the aqueous conversion of [Zn(C3H2O4)2(H2O)]²⁻ (trigonal bipyramidal, singlet, ligand bound by 4 carboxyl O) to [Zn(C3H2O4)2]²⁻ (tetrahedral, singlet, ligand bound by 4 carboxyl O), balanced by liquid water; ligand, in any protonation state: malonate
functional: PBE0-D3(BJ)/SMD//B3LYP-D4 with no outer waters
remark: not checked against measurements
standard Gibbs energy difference (products − reactants) at 25 °C: -6.7 kJ/mol

aqueous conversion of [Y(HO2)(H2O)6]²⁺ (distorted dodecahedral, singlet, ligand bound by 1 O and 1 OH, protonated at coordinated O) to [Y(HO2)(H2O)7]²⁺ (dodecahedral, singlet, ligand bound by 1 O, protonated at O), balanced by liquid water; ligand, in any protonation state: peroxide
functional: ωB97M-V/SMD//B3LYP-D4 with no outer waters
remark: not checked against measurements
standard Gibbs energy difference (products − reactants) at 25 °C: 13.9 kJ/mol